Task: estimate the SevenNet-0 (machine-learned potential) result for HfZr2N3 (No. 10) (-0.75% biaxial strain in the (001) plane).
Answer: V/N 12.0 Å3/atom

Q: What does LDA give for Cs3Bi (No. 225)?
A: The theoretical smallest valence-to-conduction band gap at the same k-point is 0.759 eV.

Q: What does LDA give for YNi4B (No. 191) (+3.6% biaxial strain in the (10-10) plane)?
A: The D(E) averaged from about 0.4 eV below to about 0.4 eV above E_F is 0.586 states/eV per atom, the strain energy is 31.29 meV atom⁻¹ and the average of the two in-plane principal stresses (tension taken as positive) is 11.35 GPa.

Task: estimate the PBE+D3 result for GaP (remark: doubtful).
Answer: conduction-band effective mass 0.31 mₑ
As measured, it has an electron mass of 0.35 m_e (zincblende, X minimum).

Q: What does r2SCAN give for CrSbO2F2 (No. 15)?
A: The maximum spin magnetic moment on a single atom is 2.840 Bohr magnetons.

Q: What does HSE06@PBE give for 8H-SiC (-1% uniaxial strain along [1-100])?
A: The theoretical E_g is 2.56 eV.
Measurements on unstrained SiC (8H, P63mc) find a band gap of 2.86 eV (indirect, exciton gap).

Q: What does WC give for PbSb2Te4 (No. 119)?
A: The theoretical E_g is 0.00 eV.

Q: What does PBEsol give for GeSi5C6 (No. 157) (on the lattice of SnSi5C6) (remark: without LO-TO splitting)?
A: The highest Γ-point phonon frequency is 787 cm⁻¹.